formula & case & functional & remark & mean bond length of F bound to 1 cation (at the face with the higher vacuum level) [Å] & mean Bader charge of F bound to 1 cation (at the face with the higher vacuum level) [e] & mean Bader charge of FH bound to no cations (at the face with the higher vacuum level) [e] & avg. O bond length (O CN = 3, higher-E$_{vac}$ side) [angstrom] & average Bader charge of O bonded to 3 cations at the surface with the higher vacuum level [e] & ⟨d(OH–cation)⟩ for OH shared by 2 cations (higher-vacuum-level surface) [angstrom] \\
\hline
free-standing rutile (P42/mnm) GeO$_{2}$(101) slab with 6 cation layers & 2×1 cell, with 5 HF taken up on each face per 46 Å² cell & r2SCAN+rVV10 & not checked against measurements; some molecules are loosely bound and turn easily; sensitive to the arrangement of H & 1.78 & -0.74 & 0.01 & 1.88 & -1.30 & 1.89 \\